Simulation summary

When Na2CaP4O12 (No. 125) (evaluated at temperature T = 600 K) is calculated with DFT (r2SCAN), the frequency below which phonons contribute 50% of κ_L is 84 cm⁻¹ and the frequency below which phonons contribute 90% of κ_L is 539 cm⁻¹.
When KNaEuTaO5 (No. 129) is calculated with DFT (r2SCAN), the centroid of the K-projected phonon DOS is 109 cm⁻¹, the centroid of the Na-projected phonon DOS is 240 cm⁻¹, the centroid of the Eu-projected phonon DOS is 133 cm⁻¹, the centroid of the Ta-projected phonon DOS is 189 cm⁻¹ and the centroid of the O-projected phonon DOS is 415 cm⁻¹.
We ran DFT (r2SCAN) on monoclinic NdAl3(BO3)4 (No. 15) (evaluated at temperature T = 600 K) and found that its frequency below which phonons contribute 50% of κ_L is 110 cm⁻¹ and its frequency below which phonons contribute 90% of κ_L is 348 cm⁻¹.
When holes in SrCaSb (No. 139) is calculated with r2SCAN with spin–orbit coupling (remark: The undoped crystal's own electrons and holes change the coefficient by 10 μV/K or more up to 10¹⁸ per cm³ at 300 K, up to 10²⁰ at 600 K and up to 10²¹ at 900 K, and the second set's often at heavier doping and lower temperature too. Those values, of which some even have their sign reversed, hang on the gap, and on giving electrons and holes the same relaxation time. r2SCAN usually makes a gap too narrow. HSE06 gives these bands a gap of 0.59 eV), the thermoelectric power at 300 K and a carrier density of 1e+18 cm⁻³ is 461 μV K⁻¹, the thermoelectric power at 300 K and a carrier density of 1e+19 cm⁻³ is 472 μV K⁻¹, the thermoelectric power at 300 K and a carrier density of 1e+20 cm⁻³ is 276 μV K⁻¹ and the thermoelectric power at 300 K and a carrier density of 1e+21 cm⁻³ is 78 μV K⁻¹.
We ran DFT (r2SCAN) on Ti3Pt4Bi2Sb2 (No. 121) and found that its mean on-site interatomic force constant (IFC) for Ti is 155 N/m, its mean on-site interatomic force constant (IFC) for Pt is 187 N/m, its mean on-site interatomic force constant (IFC) for Bi is 158 N/m and its mean on-site interatomic force constant (IFC) for Sb is 190 N/m.
When Tb3NS3 (No. 62) (evaluated at temperature T = 600 K) is calculated with DFT (r2SCAN), the lattice thermal conductivity along the a axis within a single 100 nm grain is 0.82 W/(m K), the lattice contribution to the thermal conductivity along b within one grain of size 100 nm is 2.0 W/(m K) and the lattice thermal conductivity along the c axis within a single 100 nm grain is 0.66 W/(m K).
When MgZn3Se4 (No. 215) is calculated with DFT (r2SCAN), the average static dielectric constant is 8.8, the average polar phonon energy is 32 meV and the mean phonon energy is 20 meV.
We ran DFT (r2SCAN) on RuRh2Ga3 (No. 123) and found that its energy of the highest-frequency phonon mode is 33 meV.